Computed values

Task: estimate the r²SCAN+rVV10 with HSE06 band edges result for a Ge dopant on a Cd site (GeCd) in cubic ordered Mg0.75Cd0.25Te in P-43m (chemically ordered alloy, elemental reservoirs (Δμi = 0 for all species)) (remark: not checked against measurements).
Answer: formation energy with Fermi level in mid gap 1.83 eV and most stable charge with Fermi level in mid gap 0.00 e

Q: What does r²SCAN+rVV10 give for an isolated Bi adatom at the A step of stepped Ru(0001) (square microfacet) (remark: this method missed its lab check on metal adatoms; the slab's magnetism may be an artefact)?
A: The adsorption energy at the step's foot, from the free atom (negative if bound) is -5.228 eV.

Task: estimate the r2SCAN meta-GGA result for N on O's site in θ-Al2O3 in C2/m (on the O site with 3 Al neighbours at a mean 1.83 Å, net spin 0 μB at charge +3 and 1 μB at charge +2) (remark: it has rearranged away from the named sites; the same atoms are lower as another defect; one charge would lose its carrier to a band).
Answer: mass-weighted displacement ΔQ between the charge states (+3/+2) 4.56 amu^½ Å and largest displacement of an atom between the charge states (+3/+2) 0.65 Å

Q: What does DD-PBE0 on HSE06 geometries give for a P dopant on a N site complexed with a P dopant on a N site (PN–PN) in gallium nitride (charge +1, spin 1/2, about Cs symmetry, nucleus: Ga with 3 N at 1.92 to 1.93 Å and 1 P at 2.24 Å, 2.24 Å from the atom with the most spin, mean of 2 alike) (remark: this charge is never the stable one; the isotropic part lacks core polarization)?
A: The isotropic ⁶⁹Ga hyperfine coupling a is -24.4 MHz and the axial ⁶⁹Ga hyperfine coupling b (A∥ = a + 2b) is -1.11 MHz.

Q: What does PBE0-D3(BJ)//ωB97X-D3(BJ) give for the gas-phase dissociative electron attachment e⁻ + NbHEt4 → NbHEt3 + C2H5⁻ (remark: not checked against measurements)?
A: The thermochemical threshold energy at 0 K is 2.23 eV.

Q: What does G0W0@ωB97X-D3(BJ)//ωB97X-D3(BJ) give for gaseous SnCl2(NHMe2) (name: dichloro(dimethylamine)tin)?
A: The binding energy of occupied level 1 (counted from the highest, with levels of like energy grouped) is 9.0 eV.

Q: What does harmonic transition-state theory on rev-vdW-DF2 give for the reaction Al(CH3CH(CH2)CH3)3Cl* + NiCl* → Al(CH3CH(CH2)CH3)2Cl* + Ni(CH3CH(CH2)CH3)Cl* on Al-terminated NiAl(100) (remark: this method missed its lab check on barriers)?
A: The log10 of the forward rate constant in s⁻¹ (200 °C, per site at unit coverages) is 4.8, the log10 of the forward rate constant in s⁻¹ (300 °C, per site at unit coverages) is 6.2, the log10 of the forward rate constant in s⁻¹ (400 °C, per site at unit coverages) is 7.2 and the log10 of the backward rate constant in s⁻¹ (300 °C, per site at unit coverages) is -2.0.

Task: estimate the r2SCAN meta-GGA result for vacancy-assisted Fe migration in hexagonal tungsten carbide in P-6m2 (C-site substitutional–vacancy pair, vacancy also on the C site).
Answer: Bader charge of Fe (at the transition state) -0.63 e, magnetic moment of Fe (at the transition state) 0.78 μB, relaxation volume (at the transition state) 9.8 Å³, shortest Fe-C distance (at the transition state) 2.07 Å and shortest Fe-W distance (at the transition state) 2.23 Å

Task: estimate the harmonic transition-state theory on rev-vdW-DF2 result for the dissociation of adsorbed SiH4 into adsorbed SiH3 and H on F-precovered Rh(111) (11.9 F atoms per nm²) (slab cell with a surface area of 1.01 nm²) (remark: this method missed its lab check on clean surfaces' barriers).
Answer: log10 of the reaction probability per collision from the gas (300 °C, if the layer doesn't block it) -0.9

Q: What does HSE06 hybrid DFT give for a Lu dopant on a Hf site complexed with a missing O atom (LuHf–VO) in m-hafnium oxide (minimum-energy configuration at every charge state) (remark: not checked against measurements)?
A: The change in formation energy at a hydrostatic volume change of -1.5% (charge +1, Fermi level at the valence band top) is 65 meV, the change in formation energy at a hydrostatic volume change of +1.5% (charge +1, Fermi level at the valence band top) is -78 meV, the change in formation energy at -2% biaxial strain in the (001) plane (charge +1, Fermi level at the valence band top) is 15 meV, the change in formation energy at +2% biaxial strain in the (001) plane (charge +1, Fermi level at the valence band top) is -124 meV, the change in formation energy at -1% strain under uniaxial stress along [100] (charge +1, Fermi level at the valence band top) is -4 meV and the change in formation energy at +1% strain under uniaxial stress along [100] (charge +1, Fermi level at the valence band top) is -2 meV.

Q: What does HSE06 ΔSCF on r²SCAN+rVV10 geometries give for a C atom (in C8H19HfN2O2; bonded to 3 H and C; C-C 1.49 Å) of the adsorbed product of the step O-Hf(NEtMe)3* + AcOH → O-Hf(NEtMe)2(OAc)* + HNEtMe (earlier: Hf(NEtMe)4 binds at O-H and loses NEtMe as HNEtMe) on hydroxylated α-cristobalite SiO2(101) (single silanols, 4.9 OH/nm²) (adsorption density 0.61 nm⁻²) (remark: its lab check passed, but had no case like this; the product may have lower forms)?
A: The core-level C 1s binding energy (from the vacuum level of the adsorbate-free surface, calibrated to one measured line) is 291.18 eV.

Task: estimate the HISS result for interstitial H in amorphous In-Hf-O with an In/Hf atomic ratio of 5/1 (electron chemical potential at the CBM, ½H2 as the reservoir) (remark: a learned potential made the glass; the activation energy is too high, to judge by measurements on In-Ga-Zn oxides).
Answer: standard deviation over samples of the lowest formation energy plus long-range migration barrier (charge +1) 0.08 eV

Task: estimate the r2SCAN meta-GGA result for a Cl dopant on a C site complexed with a Mg dopant on a Si site (ClC–MgSi) in 4H-silicon carbide (4H host, complex of charge -1 spanning the C site (4 Si atoms 1.88–1.90 Å away) and the Si site (4 C atoms 1.88–1.89 Å away)) (remark: such values missed their lab check).
Answer: initial-state C 1s binding-energy shift from the perfect crystal (one atom 2.5 Å from the defect's centre, the lower in value of 2 sorts there) -1.48 eV, initial-state C 1s binding-energy shift from the perfect crystal (mean over 2 atoms 2.5 Å from the defect's centre, the higher in value of 2 sorts there) -1.40 eV, initial-state C 1s binding-energy shift from the perfect crystal (one atom 3.8 Å from the defect's centre, the lower in value of 2 sorts there) 0.12 eV, initial-state C 1s binding-energy shift from the perfect crystal (one atom 3.8 Å from the defect's centre, the higher in value of 2 sorts there) 0.21 eV, initial-state C 1s binding-energy shift from the perfect crystal (one atom 4.0 Å from the defect's centre, the lower in value of 2 sorts there) -0.26 eV and initial-state C 1s binding-energy shift from the perfect crystal (one atom 4.0 Å from the defect's centre, the higher in value of 2 sorts there) 0.15 eV

Q: What does r²SCAN ΔSCF on r²SCAN+rVV10 geometries give for a C atom (in C2HCoO2; bonded to O and Co; one of 2 alike) of the adsorbed product of the step Si-H* + CoCp(CO)2 → Si-Co(CO)2* + CpH on hydrogen-passivated Si(100)-2×1 surface with a single H on every dimer atom (adsorption density 0.85 nm⁻²) (remark: its lab check passed, but had no case like this; the product may have lower forms; less sure, as electrons probably drifted into a level that the hole pulls down)?
A: The core-level C 1s binding energy (from the vacuum level of the adsorbate-free surface, calibrated to one measured line) is 290.87 eV.

Task: estimate the HSE06 ΔSCF on r²SCAN+rVV10 geometries result for an F atom (bonded to Ga of the surface) of the adsorbed product of the step WF6 → WF5* + F* on bare GaAs(110) surface (adsorption density 0.74 nm⁻²) (remark: not checked against measurements; the product may have lower forms; less sure, as electrons probably drifted into a level that the hole pulls down).
Answer: core-level F 1s binding-energy shift (relative to F bonded to W in gaseous WF6) -5.42 eV

Task: estimate the r2SCAN meta-GGA result for diffusion of the interstitial N along the Σ3 (112)[1-10] symmetric tilt grain boundary in CsCl-type IrAl (remark: not checked against measurements).
Answer: segregation energy from the same defect in bulk IrAl (negative if bound) -1.94 eV

Q: What does r²SCAN-D4/SMD//B3LYP-D4 give for aqueous Si-O bond cleavage of Si(OH)3-OAl(OH)3⁻ (Al silicate cluster model) by OH⁻ (3 additional explicit water molecules, 1 M etchant, associative mechanism) (remark: this method missed its lab check; the change with temperature is unreliable; continuum solvation is poor at so high a charge; the metal has fewer neighbors than in many solids, so may react far more easily than its film; the metal may hold too few waters; forms with a further bridge, which can be much lower, were left out)?
A: The log10 of the Eyring rate per bond in s⁻¹ (80 °C, 1 mol/L of etchant) is 1.9.

Task: estimate the r²SCAN+rVV10//rev-vdW-DF2 result for the reaction Ni(CH2CHCH2)(Cp)* → Ni(CH2CHCH)(Cp)* + H* on Si-terminated NiSi2(111) precovered with 7.8 Cl per nm² (1.15 nm² cell) (remark: the same calculation in rev-vdW-DF2 missed its lab check on clean surfaces' barriers; the surface itself rearranges; the layer rearranges into a higher form than its reference, and a lower one may exist; it binds differently on the clean surface).
Answer: energy of the transition state less that on the clean surface, both relative to the gas 2.10 eV

Q: What does PBE0-D3(BJ)//ωB97X-D3(BJ) give for the abstraction reaction RhH(PF3)4 + Cl → Rh(PF3)4 + HCl in the gas phase (remark: the same calculation in ωB97M-V missed its lab check on transition metals' reaction enthalpies)?
A: The reaction enthalpy at 298 K is -114.1 kJ/mol.

Q: What does HSE06 hybrid DFT give for a vanadium dopant on a Li site in ferroelectric lithium tantalate in R3c (remark: this charge state isn't settled)?
A: The distance from the V atom to its nearest neighbour, O (charge +1) is 2.11 Å, the displacement of the V atom from the lattice site (charge +1) is 0.22 Å, the distance from the V atom to its nearest neighbour, O (charge 0) is 2.11 Å and the displacement of the V atom from the lattice site (charge 0) is 0.35 Å.

Q: What does RPBE//r²SCAN+rVV10 give for the removal of one surface atom as CoCl2(g) on initially clean Co(0001) after adsorption of 14.3 Cl atoms per nm² (0.63 nm² slab cell) (remark: not checked against measurements; a rebuilt layer, which a real surface needn't reach; an upper bound; its electronic state is in doubt)?
A: The removal energy (at the easiest site found, with any ligands taken from the surface) is 0.28 eV.

Q: What does B3LYP-D4/C-PCM give for the aqueous-phase reaction of H2O with Ge(GeH3)(OH)2-GeH3 (Ge cluster model) that breaks the Ge-Ge bond (direct reaction in pure water with 2 more waters included explicitly, no intermediate adduct) (remark: this method missed its lab check; ωB97M-V's barriers for Ge and SiGe are far above those from measured etch rates)?
A: The Gibbs energy rise at 25 °C (between the two points that set ωB97M-V's barrier) is 156.3 kJ/mol.

Q: What does RPBE//rev-vdW-DF2 give for the step Al(CH3)2* + ZrBr4* → Al(CH3)2Br* + ZrBr3* on ZrAl3(110) (D0_23 structure, Al-terminated)?
A: The activation barrier from the separately adsorbed reactants is 0.73 eV.

Q: What does RPBE//r²SCAN+rVV10 give for the reaction O-H* + Ga(NMe2)3 → O-Ga(NMe2)2* + HNMe2 (first ligand exchange) on (010)-oriented β-Ga2O3 with a hydroxylated surface, 5.8 terminal and 5.8 bridge-bonded OH per nm² (in-plane supercell area 1.37 nm²) (remark: r2SCAN+rVV10 missed its lab check on barriers; a higher saddle may lie on the way; the saddle covers only a later part of the step)?
A: The activation barrier (from the start of the path) is 0.56 eV, the transition-state energy (relative to the separated reactants) is 0.77 eV and the overall barrier (largest rise from any state to a later one, desorption included) is 0.82 eV.